Calculated properties

α-cristobalite SiO<sub>2</sub>(101) slab terminated by 4.9 single Si–OH groups per nm² of surface, etch step (*CH2)(*O)2SiF + HF(g) + H2O(g) → (*CH2)(*O)SiF2 + *OH + H2O(g) (HF breaking the Si-O back bond, with H2O as the proton's relay; CH2 in place of one of the site's O neighbours), 1.63 nm² cell
functional: transition-state theory on r²SCAN+rVV10
remark: this method missed its lab check on barriers; the products lie above the transition state
log10 of the rate constant in s⁻¹ for reaction from the adsorbed state at 25 °C: -11.3
log10 of the rate constant in s⁻¹ for reaction from the adsorbed state at 250 °C: -1.9
log10 of the rate constant in s⁻¹ for reaction from the adsorbed state at 600 °C: 3.1

hydrogen-passivated (2×1) reconstruction of the silicon (001) surface, outside the reaction site, reaction SiH3Cl(g) → SiH3* + Cl* (dissociative adsorption) at the two atoms of one dimer (bare Si and bare Si), 2.36 nm² cell
functional: transition-state theory on rev-vdW-DF2//r²SCAN+rVV10
remark: r2SCAN+rVV10 missed its lab check on barriers
log10 of the rate constant in s⁻¹ from the adsorbed state at 800 °C: 11.5
log10 of the rate constant in s⁻¹ from the adsorbed state at 1000 °C: 11.7